First-principles data

Formula & Symmetry & Method & Result \\
\hline
barium zinc oxide & P3121 & vdW-DF-C09 & computed lowest direct bandgap 2.474 eV \\
strontium magnesium niobate & P-3m1 & HSEsol & computed bandgap 4.14 eV \\